DFT results

- Ba₂F₁₂Rb₂V₃ (R3̄m, #166): r2SCAN+U (remark: the magnetic order is undecided) maximum local magnetic moment 2.26 Bohr magnetons, volume magnetization μ0M 0.12 T, E(lowest non-FM order) − E(FM) -20 meV per magnetic atom
- FeNa₃O₄ (I4̄2m, #121): r2SCAN+U total magnetic moment per atom 0.00 Bohr magnetons per atom
- CHfNTa (P4/mmm, #123): DFT-r2SCAN total magnetic moment per atom 0.00 Bohr magnetons per atom
- Sr2Ge (Fm-3m): r2SCAN+rVV10 shear elastic modulus 20 GPa, elastic modulus 49 GPa
- Ca₂Rh₂Sb (C2/c, #15): DFT-r2SCAN total magnetic moment per atom 0.00 Bohr magnetons per atom
- GeMgO₆Y₂ (Pmc2₁, #26): DFT-HSE06 calculated bandgap 4.36 eV
- MnV2O5 (P-1): r2SCAN+U maximum local magnetic moment 4.07 Bohr magnetons, volume magnetization μ0M 0.84 T, E(lowest non-FM order) − E(FM) 2 meV per magnetic atom
- K₂PtSb₂ (Cmcm, #63): DFT-PBE ΔEf -0.44 eV/atom
- PTl (P2₁/c, #14): r2SCAN+rVV10 ρ 7.36 g/cm3, decomposition energy (negative if stable) 55 meV atom⁻¹, atomization energy per atom 2.94 eV/atom, electronic density of states at the Fermi level N(EF) 0.14 per eV per atom
- O₄V₅ (I4/m, #87): a learned potential, which relaxed it where DFT didn't MLIP-relaxed volume 9.56 Å³/atom, ΔEf (MLIP-only relaxation) -1.811 eV/atom, energy above the convex hull after relaxation with a machine-learned potential alone 117 meV atom⁻¹
- BaCsO₄Ta (Pnma, #62): HSEsol calculated bandgap 3.55 eV
- F₂Pb (P4/nmm, #129): vdW-DF-cx ΔEf -2.35 eV/atom [measured: F2Pb (orthorhombic, Pnma): formation enthalpy -679 kJ/mol]